| formula | symmetry | theory | theoretical E_gap [eV] |
|---|---|---|---|
| triclinic CsHg2VCl8 | P-1 | r2SCAN+rVV10 | 1.07 |
| triclinic Ni7PdPt4 | P-1 | DFT-HSE06 | 0.00 |
| monoclinic NaCuMnTe3 | P2_1/m | r2SCAN+rVV10 | 0.00 |
| trigonal CsKPuF6 | P-31c | r2SCAN+U | 2.27 |
| monoclinic Cu2ZnB2O6 | P2_1/c | DFT-HSE06 | 3.98 |
| Cs2WCl2F4 | C2/m | DFT-HSE06 | 2.51 |
| monoclinic ZnGe14Si17 | Pm | DFT-HSE06 | 0.00 |
| orthorhombic Cs2AgCl2F2 | Cmce | DFT-HSE06 | 2.05 |
| Na2LaCeTi4O12 | C2 | r2SCAN+U | 0.85 |
| rhombohedral Mg2CoCr3S8 | R-3m | DFT-HSE06 | 1.98 |
| monoclinic NaCuZn2Cl6 | C2/c | DFT-HSE06 | 3.64 |
| orthorhombic BiAlS3 | Ama2 | DFT-HSE06 | 2.66 |
| orthorhombic CaMn2O(PO4)2 | Pnma | DFT-HSE06 | 1.86 |
| cubic SrLaAgGe | F-43m | DFT-r2SCAN | 0.00 |
| orthorhombic CsRbPdI4 | Pmmm | r2SCAN+rVV10 | 1.14 |
| rhombohedral Ba6SrZr(BO3)6 | R-3 | DFT-HSE06 | 5.88 |